Computed values

Crystal & Case & Functional & Remark & Result \\
\hline
polar o-phase (Pca21) Hf$_{0.5}$Zr$_{0.5}$O$_2$ (011) film with 8 layers of metal ions and vacuum on both sides & polar along c, Hf and Zr ordered in alternate layers, after adsorption of 2 H$_2$O on each face of the 37 Å² cell & r²SCAN+rVV10 & not checked against measurements; it may have no barrier to the lower form; only metastable & cation layer 7 effective coordination number (layers numbered from the +P face) 6.5; cation layer 8 effective coordination number (layers numbered from the +P face) 6.3 \\
polar o-phase (Pca21) HfO$_2$ (001) film with 12 layers of metal ions and vacuum on both sides & P ∥ c, 1×2 cell, 1 O²⁻ moved (P− face → P+ face) per 52 Å² & r²SCAN+rVV10 & not checked against measurements & cation layer 7 effective coordination number (layers numbered from the +P face) 6.8; cation layer 8 effective coordination number (layers numbered from the +P face) 6.8; cation layer 9 effective coordination number (layers numbered from the +P face) 6.8; cation layer 10 effective coordination number (layers numbered from the +P face) 6.7; cation layer 11 effective coordination number (layers numbered from the +P face) 6.3; cation layer 12 effective coordination number (layers numbered from the +P face) 4.8 \\
polar o-phase (Pca21) ZrO$_2$ (011) film with 8 layers of metal ions and vacuum on both sides & polar axis along c, 5 H$_2$O adsorbed on each surface per 38 Å² cell & r²SCAN+rVV10 & not checked against measurements & cation layer 7 effective coordination number (layers numbered from the +P face) 6.6; cation layer 8 effective coordination number (layers numbered from the +P face) 6.5 \\